r²SCAN predicts that tetragonal Y₂AgO₄ [I4/mmm, tetragonal] has a NN Ag–O separation of 2.01 Å and a NN Y–O separation of 2.29 Å.
r²SCAN gives tetragonal Zn₂MnPN₄ [I4̄2m, tetragonal] an energy above hull (E_hull) of 52 meV/atom, an E_coh per atom of 4.09 eV/atom and a ρ of 5.30 g cm⁻³.
r²SCAN predicts that Sc5Ru6Sn [Cmmm] has an imaginary part of the dielectric constant due to interband transitions at 3 eV of 15 and an imaginary part of the dielectric constant due to interband transitions at 5 eV of 14.
r²SCAN predicts that orthorhombic La₂FePdSi₄ [Amm2, orthorhombic] has a net magnetization of 0.0 μB/atom.
r²SCAN+rVV10 gives rhombohedral Ca₃EuBr₈ [R3̄m, rhombohedral] a mean net atomic charge of Ca from Bader analysis of 1.57 e, a mean net atomic charge of Eu from Bader analysis of 1.51 e and a mean net atomic charge of Br from Bader analysis of -0.78 e.
r²SCAN predicts that tetragonal Ca₂Ir₃PdAs₄ [P4̄m2, tetragonal] has an imaginary part of the dielectric constant due to interband transitions at 0.5 eV of 65, an imaginary part of the dielectric constant due to interband transitions at 0.75 eV of 53, an imaginary part of the dielectric constant due to interband transitions at 1 eV of 27, an imaginary part of the dielectric constant due to interband transitions at 1.25 eV of 27, an imaginary part of the dielectric constant due to interband transitions at 1.5 eV of 21 and an imaginary part of the dielectric constant due to interband transitions at 2 eV of 9.3.
r²SCAN gives orthorhombic V₂MoRh [Cmcm, orthorhombic] a net magnetization of 0.2 μB/atom.
r²SCAN+rVV10 predicts that monoclinic AuBiSb [C2, monoclinic] has a mean Bader basin volume V_Bader of Au of 26.4 Å³, a mean Bader basin volume V_Bader of Bi of 30.1 Å³ and a mean Bader basin volume V_Bader of Sb of 28.4 Å³.
r²SCAN predicts that La2Rh4InGa3 [P-4m2] has a mean net atomic charge of La from Bader analysis of 1.62 e, a mean net atomic charge of Rh from Bader analysis of -1.02 e, a mean net atomic charge of In from Bader analysis of 0.32 e and a mean net atomic charge of Ga from Bader analysis of 0.17 e.
r²SCAN+U shifted to the HSE06 gap gives rhombohedral Cu₃Mo₄O₁₂ [R3̄, rhombohedral] a refractive index in the long-wavelength limit of 4.18, a high-frequency dielectric constant of 17.5, a 589 nm refractive index of 2.27, a Δn(λ → ∞) of 0.880, an optical birefringence at 589 nm of 0.272 and a photon energy at which the direct absorption coefficient reaches 1 μm⁻¹ of 0.34 eV.
r²SCAN shifted to the HSE06 gap gives Sr2CdZrS5 [Cmc21] a calculated E_onset − Eg of 0.32 eV, a photon energy at which the direct absorption coefficient reaches 10 μm⁻¹ of 3.32 eV, a direct optical absorption coefficient α at λ = 589 nm of 0.63 per μm and an ideal solar conversion efficiency of a 0.5 micron thick PV cell without phonon-assisted absorption of 16.2 %.
r²SCAN+rVV10 predicts that CsCaGaS3 [Cmcm] has a principal EFG component Vzz at the Cs site of 6.11 ×10²¹ V/m², a Cs-site field-gradient asymmetry parameter of 0.66, an absolute value of eQV_zz/h at the cesium nucleus of 0.507 MHz, a position of the highest-frequency peak in the cesium NQR spectrum of 0.104 MHz, a principal EFG component Vzz at the Ca site of 1.58 ×10²¹ V/m² and a Ca-site field-gradient asymmetry parameter of 0.28.
r²SCAN gives AgBiOTe [P4/nmm] a conduction-band effective mass of 0.19 m_e.
r²SCAN+rVV10 predicts that triclinic C₁₃H₁₂MnN₈ [P1̄, triclinic] has an electron effective mass along an axis tilted 17 degrees from [111] of 11 m_e and an electron effective mass along an axis tilted 21 degrees from [111̄] of 24 m_e.
r²SCAN shifted to the HSE06 gap predicts that monoclinic La₂MgZrO₆ [P2₁/c, monoclinic] has a refractive index in the long-wavelength limit of 2.03, a high-frequency dielectric constant of 4.10, a 589 nm refractive index of 2.06, a Δn(λ → ∞) of 0.035, an optical birefringence at 589 nm of 0.037 and an Abbe number Vd of 41.
r²SCAN gives Ca2BeGe2O7 [P-421m] a VB1–VB2 splitting of 0.00 eV.